DFT results

1. Au4NI [I-4m2], (100) surface, 10.8 Å film: PET-MAD-S 1.6 (machine-learned potential) surface energy 0.44 J/m2
2. ordered WS₀.₅SeTe₀.₅ [P3m1]: r2SCAN+D3(BJ) lattice constant a 3.319 Å, lattice constant c 13.16 Å
3. ordered InP₀.₅As₀.₅ [R3m], (112̄0) surface, film thickness 8.5 Å: PBEsol mean distance to the nearest neighbour 2.559 Å, distance between the film's outermost nuclei 7.077 Å, shortest distance between two atoms 2.515 Å
4. ordered ZnIn₀.₅Al₁.₅O₄ [Cm], Au incorporated on the Zn sublattice (Au_Zn) (site 2 of 2), site fraction 1/4: PBE+D3(BJ) net spin moment of the cell 1 μB, largest spin moment on one atom 0.391 μB
5. NiVSi [F4̄3m], neutral antisite Ni on the Si sublattice (Ni_Si), 24-site supercell: PBE (remark: doubtful) density of states within about 0.4 eV of the Fermi level 0.779 states/eV per atom, spin polarisation near the Fermi level 40.86 %
6. ordered AlP₀.₅As₀.₅ [P3m1], In incorporated on the Al sublattice (In_Al) (next to 3 As and 1 P), site fraction 1/18: vdW-DF-C09 (remark: doubtful: it includes the strain energy of another functional's geometry) substitution energy 0.87 eV
7. SnNbS₄ [C2/m], ultrathin sheet, layer count 1: PBE (remark: doubtful) work function 5.59 eV
8. SnGeSeTe [Pm], sheet, 1 layer: PBE computed smallest direct gap 0.800 eV
9. copper monochloride [P4₂/ncm], ultrathin sheet, 2-layer: PET-OMat-S+D3(BJ) (machine-learned potential) cleavage energy 0.35 J/m2
10. β-Ge3N4 [P63/m]: PBE0@PBE computed smallest direct gap 4.051 eV
11. GeSn3O8 [R3m]: PBEsol density 2.894 g/cm³, mean distance to the nearest neighbour 1.832 Å, lattice constant a 6.072 Å, lattice constant c 30.01 Å, mean distance from Sn to its 4 nearest neighbours 1.909 Å
12. W₃Cr [Fm3̄m]: PBE Poisson's ratio (Hill average) 0.295, longitudinal speed of sound in a polycrystal 5.318 km/s, transverse speed of sound in a polycrystal 2.866 km/s, elastic Debye temperature 385.4 K
13. rutile-type manganous fluoride, (001) surface, film thickness 5.0 Å: PBEsol (remark: not the ground state) electron affinity 2.94 eV
14. AlInGa2S6 [R3], neutral S vacancy (site 2 of 2), 30-atom cell, from the pure elements: LDA defect formation energy 2.44 eV
15. tetragonal chromium monoboride [I4₁/amd], (110) surface, film thickness 6.1 Å: LDA density of states within about 0.4 eV of the Fermi level 0.697 states/eV per atom
16. ordered YZn₀.₅Hg₀.₅ [Fm3̄m]: LDA (remark: doubtful: it includes the strain energy of another functional's geometry) energy of formation -0.46 eV/atom